Simulation summary

We ran HSE12s on BaIrO3 [C2/c] and found that its near-Fermi-level density of states (DOS, window half-width ≈ 0.4 eV) is 0.377 states/eV per atom.
We ran SevenNet-l3i5 (machine-learned potential) on tin sesquiselenide (Sn2Se3) [Pnma] and found that its G_VRH is 5.69 GPa, its E_VRH is 14.70 GPa, its ν (Hill average) is 0.291, its polycrystalline longitudinal elastic wave velocity vl is 1.913 km s⁻¹, its isotropic aggregate VS is 1.038 km s⁻¹ and its θD from the mean sound velocity is 111.2 K.
We ran r²SCAN on Co substituting for Zn (4-fold site) in Sr2Au4Zn3Ga [C222] (1 in 9) and found that its near-Fermi-level density of states (DOS, window half-width ≈ 0.4 eV) is 0.405 states/eV per atom, its spin polarization around the Fermi energy is -2.76 %, its total magnetization of the cell is 1.874 μ_B and its maximum spin magnetic moment on a single atom is 2.036 μ_B.
When Sc2Pt4AlGe(0 1 0) [Amm2] (film 3.5 angstroms in thickness) is calculated with r²SCAN, the average nearest-neighbor distance is 2.498 Å, the z_max − z_min of the slab's atomic positions is 3.279 Å and the shortest interatomic distance is 2.467 Å.
We ran r²SCAN on a Si_P center in Al2PAs [C2/m] (1/12 substitution) and found that its near-Fermi-level density of states (DOS, window half-width ≈ 0.4 eV) is 0.215 states/eV per atom.
When a neutral Rb_La center in Rb2LaBiSe4 [P2/m] (32-atom supercell) is calculated with MVS (remark: doubtful: the moment doesn't fit the electron count, so bands are partly filled on this k-mesh), the total magnetization of the cell is 1.463 μ_B and the maximum spin magnetic moment on a single atom is 0.064 μ_B.
We ran r²SCAN on a N_O center in Sc3GaO [Pm-3m] (1/7 substitution) and found that its near-Fermi-level density of states (DOS, window half-width ≈ 0.4 eV) is 0.588 states/eV per atom.
When the (110) surface of Fr2TlRhF6 [Fm-3m] (9.8 Å film) is calculated with HSE06, the calculated bandgap energy is 3.47 eV.
We ran rev-vdW-DF2 on a neutral C_i center in Ba8Sr6Ir [R-3] (30-atom supercell) and found that its near-Fermi-level density of states (DOS, window half-width ≈ 0.4 eV) is 1.217 states/eV per atom.
We ran PBEsol on MgBeSe2(1 1 0) [I-42d] (film 8.0 angstroms in thickness) and found that its surface energy γ is 0.52 J m-2.
We ran PET-MAD-S 1.6+D3(BJ) (machine-learned potential) on a two-dimensional structure of Mo2SSeTe2 [C2/m] (2-layer) and found that its cleavage energy is 0.45 J m-2.
When Pt2NiCu9(0001) [P-3m1] (film 12.5 angstroms in thickness) is calculated with PBEsol, the surface energy γ is 1.65 J m-2.
When LuScMnFe3C4 [C2] is calculated with PBEsol, the near-Fermi-level density of states (DOS, window half-width ≈ 0.4 eV) is 0.552 states/eV per atom and the mixing energy relative to LuScMn4C4 and LuScFe4C4 in the F222 structure is -4.320 meV atom⁻¹.
We ran MACE-MPA-0+D3(BJ) (machine-learned potential) on a neutral V_Te center (site 2 of 3) in Zn8SSeTe6 [Pmm2] (32-atom cell, μi = μi(pure element)) and found that its formation energy E_f is 3.14 eV.
We ran HSE06 on the (010) surface of Sr2AgAl [P21/m] (7.0 Å film) and found that its work function Φ is 2.84 eV.
When Pt4Cu3Al [C2/m] is calculated with HSE06, the near-Fermi-level density of states (DOS, window half-width ≈ 0.4 eV) is 0.265 states/eV per atom.
When Ni2AuInSb(11-20) [P3m1] (film 4.2 angstroms in thickness) is calculated with PBEsol, the work function Φ is 4.59 eV.
We ran PET-OMat-S (machine-learned potential) on Li2UBr6 [C2/m] and found that its formation energy from the elements is -1.57 eV atom⁻¹.
We ran HSE06 on CaZr4Zn5(1 1 0) [P4/mmm] (film 4.7 angstroms in thickness) and found that its work function Φ is 3.68 eV.
When CdSn2Se3 [I4/mmm] is calculated with HSE06, the calculated bandgap energy is 0.00 eV.
When Ca substituting for Mg in Mg2AuIn [P4/mmm] (1 in 16) is calculated with r2SCAN+SOC, the near-Fermi-level density of states (DOS, window half-width ≈ 0.4 eV) is 0.327 states/eV per atom.
When Pt7Ni4 [P-1] is calculated with SevenNet-0 (machine-learned potential), the lowest optical phonon frequency at Γ (imaginary shown as negative) is 49.71 cm-1.
We ran LDA on Ga4N3As(0 1 0) [Cm] (film 8.4 angstroms in thickness) and found that its E_vac − E_VBM is 5.15 eV.
We ran PBEsol on HgIn4Sb4Se [Cm] (remark: doubtful: the k-mesh, or the interpolation on it, may be too coarse) and found that its unit cell dimension a is 7.886 Å and its b lattice parameter is 4.619 Å.
When Ba4PbAt4 [C2/m] is calculated with WC, the calculated direct band gap is 0.331 eV.
When Pt4B [R-3m] is calculated with MACE-MPA-0 (machine-learned potential), the volume per atom is 14.4 Å³ per atom.
We ran HSE03 on a neutral V_Ir center in Ru4IrNiAl4 [P4mm] (40-atom supercell) and found that its near-Fermi-level density of states (DOS, window half-width ≈ 0.4 eV) is 0.601 states/eV per atom.
We ran HSE06 on the (010) surface of VNb2TaO8 [Imm2] (3.4 Å film) (remark: not the ground state; doubtful: it includes the strain energy of another functional's geometry) and found that its surface energy γ is 0.83 J m-2.
When a neutral Zr_Ge center in Zr5Ge3N [P63/mcm] (36-atom supercell) is calculated with PBEsol, the near-Fermi-level density of states (DOS, window half-width ≈ 0.4 eV) is 0.496 states/eV per atom.
When BiTe2 [C2/m] is calculated with r2SCAN+rVV10, the hole conductivity effective mass (directional harmonic mean) is 0.150 m₀.
We ran HSE06 on a neutral V_Sn center (site 1 of 3) in La2Pd3IrSn4 [P-4m2] (30-atom supercell) (remark: doubtful: the cell's symmetry or starting geometry may have kept it from a lower structure) and found that its near-Fermi-level density of states (DOS, window half-width ≈ 0.4 eV) is 0.526 states/eV per atom.
We ran r²SCAN on the (0001) surface of MnAu3 [P63/mmc] (7.0 Å film) (remark: not the ground state; doubtful) and found that its near-Fermi-level density of states (DOS, window half-width ≈ 0.2 eV) is 0.263 states/eV per atom and its spin polarization around the Fermi energy is -31.48 %.